With r²SCAN+SOC, we obtain for In1 La1 Pd1 [P6̄2m, #189] (remark: doubtful: it includes the strain energy of another functional's geometry) a formation energy of -0.89 eV/atom.